DFT results

bare Cu(111), reaction HfI4 → HfI3* + I* at a full inhibitor layer of butylphosphonic acid (bound by BuPO3H2 → PC4H10O3* + ½ H2; 5.4 per nm²), 1.48 nm² cell, gas at 10 Pa; transition-state theory on optB88-vdW//r²SCAN+rVV10 (remark: not checked against measurements; a higher saddle may lie on the way; a surface atom is drawn up, over an unknown barrier; an inhibitor lifts off the surface, over an unknown barrier; an unconfirmed saddle; includes a rearrangement of the surface; the inhibitors move aside, over an unknown barrier; with estimated vibrations); Arrhenius activation energy at 250 °C, relative to the adsorbed state: 0.14 eV; log10 of the surface reaction rate constant relative to the adsorbed state, k in s⁻¹, T = 250 °C: 11.4; log10 of the forward turnover frequency in s⁻¹ at 250 °C, neglecting the reverse reaction: 1.4